DFT results

1. orthorhombic Li2Cu2O3 (Immm): r2SCAN average volume per atom 11 Å^3/atom
2. As2Se2S (Cc): HSE06+D3 computed energy gap 1.1 eV; vs expt.: As2Se2S (amorphous): optical gap = 1.94 eV
3. NaCl-type PaN: r2SCAN E_f -1.8 eV atom⁻¹
4. monoclinic FeO(OH)·H2O (P21): r2SCAN+U+rVV10 net magnetization 0.0 μ_B/atom
5. Co6NiPt (P-6m2): r2SCAN average volume per atom 11 Å^3/atom
6. monoclinic CrTiS2 (P21/m): r2SCAN V_avg (vs. Li, lower cutoff 0.05 V) 0.99 V, Li storage capacity down to 0.05 V 654 mAh/g, relative volume change upon reaction with lithium down to 0.05 V 96 %
7. 2H-BaMnO3 (P63/mmc), transition: Néel: r2SCAN+U fit to orders MFA antiferromagnetic transition temperature T_N by energy-mapping analysis 442 K, Curie–Weiss temperature ΘCW from exchange parameters fitted to magnetic orderings -440 K
8. monoclinic RbLi2Br3 (Cc): r2SCAN+rVV10 E_f -1.8 eV atom⁻¹
9. monoclinic Cu2(AsO4)Br (P21/m): r2SCAN+rVV10 E_f -0.9 eV atom⁻¹
10. orthorhombic RbPd2F5 (Imma): r2SCAN net magnetization 0.0 μ_B/atom
11. rhombohedral K2SiH7 (R-3m): PBE E_f -0.1 eV atom⁻¹
12. trigonal Mg13TlPb5 (P3m1): r2SCAN density 5.28 g/cc, E_hull (compound itself excluded from the hull) 33 meV per atom, E_coh per atom 2.14 eV atom⁻¹, DOS at EF 0.15 per eV per atom